Formula  Space group  Method  Bulk modulus [GPa]
MgZr2O5  Cmcm  r2SCAN meta-GGA  154
RbHgBi  P63/mmc  r2SCAN+rVV10  22